DFT results

| formula | case | theory | magnetic moment within the CuCl's atomic spheres (at 16.43 fs) [μB] | magnetic moment within the CuCl's atomic spheres (at 33.85 fs) [μB] | magnetic moment within the CuCl's atomic spheres (at 54.49 fs) [μB] | magnetic moment within the CuCl's atomic spheres (at 76.49 fs) [μB] | magnetic moment within the CuCl's atomic spheres (at 97.16 fs) [μB] | magnetic moment within the CuCl's atomic spheres (at 120.81 fs) [μB] |
|---|---|---|---|---|---|---|---|---|
| pristine Cu(111) after an uptake of 9.1 Cl atoms nm⁻² | recoil ejection of CuCl from the surface, recoil of 5.297 eV along the outward normal given to the entire CuCl group with the ligands it shares with neighbours, 9 Cu–Cu, 2 Cu–Cl and 2 Cl–Cu surface bonds, Cu 1.60 Å beneath the top atom, cell area 0.66 nm², 0 K, one trajectory | r2SCAN molecular dynamics | 0.00 | 0.00 | 0.00 | 0.00 | 0.00 | 0.00 |